DFT results

* GaP (gallium(III) phosphide), Mn replacing Ga (MnGa), charge 0, spin 2, about C3v symmetry, nucleus: Ga with 4 P at 2.36 to 2.37 Å, 3.82 Å from the atom with the most spin, mean of 3 alike: DD-PBE0 on HSE06 geometries net spin on the atom (in its Voronoi cell) 0.004 electrons
* zinc-blende InP (space group F-43m), O on P's site next to a vacancy of In, charge -1, spin 1/2, about Cs symmetry, nucleus: P with 4 In at 2.56 to 2.58 Å, 4.06 Å from the atom with the most spin, mean of 2 alike: PBEsol on HSE06 geometries net spin on the atom (in its Voronoi cell) 0.047 electrons
* monoclinic hafnium dioxide, Sc replacing Hf paired with Ta replacing Hf (ScHf–TaHf), charge -1, spin 1/2, about C1 symmetry, nucleus: Hf with 7 O at 2.05 to 2.25 Å, 3.44 Å from the atom with the most spin: DD-PBE0 on HSE06 geometries net spin on the atom (in its Voronoi cell) 0.009 electrons
* monoclinic ZrO2 (space group P21/c), C on O's site next to Si on Zr's site, charge -1, spin 1/2, on the O site with 4 Zr at a mean 2.21 Å, about C1 symmetry, nucleus: Si with 3 O at 1.66 to 1.73 Å and 1 C at 1.86 Å, part of the defect, 1.86 Å from the atom with the most spin: DD-PBE0 on HSE06 geometries (remark: this charge is never the stable one) net spin on the atom (in its Voronoi cell) 0.004 electrons